Computed values

amorphous Al2O3 with 7.2 OH per nm², reaction Ru(tmm)(CO)3 → Ru(tmm)(CO)2* + CO (Ru(tmm)(CO)3 = tricarbonyl(trimethylenemethane)ruthenium) at a full inhibitor layer of ethanol (bound by EtOH + OH* → C2H5O* + H2O; 5.4 per nm²), less one molecule per cell,, 1.11 nm² cell, gas at 10 Pa
functional: transition-state theory on rev-vdW-DF2//r²SCAN+rVV10
remark: not checked against measurements; a product has no bond to the surface, and might desorb; no saddle was found; one patch of a glass that a learned potential made; the products lie above the transition state; the slab has a lower form; with estimated vibrations
log10 of the net turnover frequency in s⁻¹ at 150 °C, neglecting competing reactions: -24.8
log10 of the net turnover frequency in s⁻¹ at 250 °C, neglecting competing reactions: -19.9
log10 of the net turnover frequency in s⁻¹ at 350 °C, neglecting competing reactions: -16.6

α-cristobalite SiO2 (101) with silanol number αOH = 4.9 nm⁻² (single silanols), C atom (in C6H6N; bonded to H and 2 C; one of 5 alike) of the adsorbed product of the step OH* + aniline → NHPh* + H2O, adsorption density 0.61 nm⁻²
functional: r²SCAN+rVV10
remark: the product may have lower forms
interatomic distance between bonded C and H atoms: 1.09 Å
minimum C–C bond length: 1.39 Å
longest C–C bond length: 1.40 Å
height above the topmost non-hydrogen atom of the adsorbate-free surface: 1.4 Å

C1 Si1 (P63mc, hexagonal), B_C at the C core of the basal-plane 30° Shockley partial dislocation, 4H polytype, Burgers vector 1/3⟨1-100⟩, line along ⟨11-20⟩, glide plane (0001), core structure: glide set, with its core atoms paired along the line, one defect per 12.3 Å of line
functional: DFT (r2SCAN)
remark: this method missed its lab check in Si
defect–dislocation binding energy for q = -1, positive for attraction: 0.89 eV
defect–dislocation binding energy for q = +1, positive for attraction: 1.89 eV
defect–dislocation binding energy for q = 0, positive for attraction: 1.46 eV

Si_db + F (site back-bonded to three Si) near the interface of a HfO2 film on a Si(001) substrate, distance from interface 2 0.7 Å, within Si, underside (001) face adjoining HfO2
functional: DFT (r2SCAN)
remark: one site in one model; the site was built around H, so may be tight; a lower structure may be missing; the passivant also bonds to other atoms; not checked against measurements
passivation reaction energy ΔEr (products minus reactants, F2 molecules as the atom reservoir, EF at mid-gap of Si): -4.78 eV
HF passivation energy E_pass with 1/2 H2 evolved (EF = Ev + Eg/2 of Si, exothermic if negative): -1.96 eV